First-principles data

With DFT (r2SCAN), we obtain for cubic AuPRa2 (space group Fm-3m) a theoretical minimum direct band gap of 1.14 eV.